Computed values

formula, space group, system, functional, "calculated direct gap Eg,dir [eV]"
InAl2As3, C222, +0.8% uniaxial strain along [010], PBEsol, 1.019
LaYTa2O8, C2, -, HSE06@PBE, 6.131